Task: estimate the RPBE result for one Cu ad-atom on Cu(100) covered by 1.0 ML of pseudomorphic Pd (remark: the same calculation in r2SCAN+rVV10 missed its lab check on metal adatoms; the adatom is partly embedded, or the surface buckles under it; the added element's arrangement is assumed).
Answer: adsorption energy from the free atom (negative if bound) -2.756 eV

Task: estimate the RPBE result for a single Mo adatom on Ru(0001) with Al in a quarter of its top layer (remark: the same calculation in r2SCAN+rVV10 missed its lab check on metal adatoms; the added element's arrangement is assumed).
Answer: adsorption energy from the free atom (negative if bound) -4.806 eV

Task: estimate the RPBE result for a single adatom of Cu on Mo(110) with one quarter of its top-layer sites taken by Ta (remark: the same calculation in r2SCAN+rVV10 missed its lab check on metal adatoms; the added element's arrangement is assumed).
Answer: adsorption energy from the free atom (negative if bound) -3.030 eV

Q: What does RPBE give for a single Mo adatom on Ta(110) with Al in a quarter of its top layer (remark: the same calculation in r2SCAN+rVV10 missed its lab check on metal adatoms; the added element's arrangement is assumed)?
A: The adsorption energy from the free atom (negative if bound) is -4.718 eV.

Task: estimate the PBEsol result for an isolated W adatom on W(110) with in-surface Si at a concentration of 1/4 ML (remark: the same calculation in r2SCAN+rVV10 missed its lab check on metal adatoms; the added element's arrangement is assumed).
Answer: adsorption energy from the free atom (negative if bound) -7.311 eV